First-principles data

Q: What does r2SCAN give for U4FeGa12 in Im-3m?
A: The density of states at the Fermi level is 0.41 per eV per atom.

Task: estimate the r²SCAN+rVV10 result for Rb$_{3}$TlCe$_{3}$Se$_{8}$ in R$\bar{3}$m.
Answer: density of states at the Fermi level 1.10 per eV per atom

Task: estimate the r²SCAN+rVV10 result for Ba8PdPt3 in R-3m.
Answer: density of states at the Fermi level 0.44 per eV per atom

Task: estimate the r2SCAN result for VCuSn2 in P4/nmm.
Answer: density of states at the Fermi level 0.46 per eV per atom

Task: estimate the r2SCAN result for ScHf$_{2}$Ni$_{4}$Ge$_{2}$Si$_{2}$ in Immm.
Answer: density of states at the Fermi level 0.57 per eV per atom

Q: What does r2SCAN give for Au$_{3}$Sn$_{2}$ in Fdd2?
A: The density of states at the Fermi level is 0.25 per eV per atom.

Q: What does r2SCAN give for YMn6Ge6 in Immm?
A: The density of states at the Fermi level is 0.38 per eV per atom.

Task: estimate the r2SCAN result for MgCuSi in C2/m.
Answer: density of states at the Fermi level 0.23 per eV per atom